| Crystal | Symmetry | System | Theory | Remark | Orbital moment of the most magnetic element [μB] | Energy relative to the unstrained cell [meV/atom] | Uniaxial stress, positive in tension [GPa] |
|---|---|---|---|---|---|---|---|
| IrMnMoGe | F$\bar{4}$3m, no. 216 | +2% axial strain in the [001] direction | GGA-PBEsol | doubtful | 0.055 | 3.299 | 3.822 |